First-principles data

hybrid DFT (HSE06) gives Y2TeSe2 (Immm) a theoretical minimum direct band gap of 2.52 eV.

r2SCANh gives strontium pyroborate (P2$_1$/c, no. 14) a theoretical minimum direct band gap of 5.82 eV, a mass density of 3.76 g/cc and an energy above the lowest-energy combination of other phases of 5 meV/atom.

hybrid DFT (HSE06) predicts that YInB$_2$O$_6$ (R$\bar{3}$, no. 148) has a theoretical minimum direct band gap of 6.29 eV, a theoretical E$_g$^SOC of 5.82 eV, a mass density of 4.78 g/cc and an energy above the lowest-energy combination of other phases of 17 meV/atom.

hybrid DFT (HSE06) gives Gd3ScO6 (Cmc21) a theoretical minimum direct band gap of 5.22 eV and a theoretical E$_g$^SOC of 5.20 eV.

hybrid DFT (HSE06) predicts that Bi$_4$TeS$_5$ (C2/m, no. 12) has a theoretical minimum direct band gap of 1.02 eV.

r2SCAN+rVV10 gives the rubidium vanadium oxide Rb$_3$V$_5$O$_{14}$ (P31m, no. 157) a theoretical minimum direct band gap of 2.48 eV.

hybrid DFT (HSE06) predicts that MnSmSbO (P4/nmm, no. 129) (remark: 4f levels left out) has a theoretical minimum direct band gap of 1.45 eV.

hybrid DFT (HSE06) gives yttrium disulfide (Immm, no. 71) a theoretical minimum direct band gap of 2.15 eV.